Computed values

With PBEsol ΔSCF on r2SCAN+rVV10 geometries, we obtain for a surface Ru atom (bonded to 9 Ru, and to Al of the adsorbate; level with the adsorbate-free surface's top heavy atom) beside intact adsorbed AlEt3 on Ru(0001) (clean surface) (adsorbed at a surface density of 0.99 × 10¹⁴ per cm²) (remark: its lab check passed, but had no case like this; partly dissociated, with a bond stretched by over 18%) a Ru 3d5/2 binding energy (referenced to the Fermi level, calibrated to one measured line) of 279.55 eV and a binding energy offset of the ruthenium 3d5/2 photoemission peak from the substrate's own peak of -0.44 eV.